Simulation summary

formula; space group; case; theory; surface energy [J/m²]
CaMgTaN3; P21/m; (100) surface, 11.5 Å film; r²SCAN; 2.18